Calculated properties

r²SCAN+U gives Co1 F6 Fe1 Na1 [P-31c, no. 163] a nearest-neighbour bond length d(Fe–F) of 1.95 Å, a nearest-neighbour bond length d(Co–F) of 2.05 Å and a nearest-neighbour bond length d(Na–F) of 2.31 Å.
r²SCAN+U predicts that Mn1 O6 Rh1 V1 [P-31c, no. 163] has a me* (∥ ab) of 2.1 m_e and an electron effective mass along the c axis of 1.1 m_e.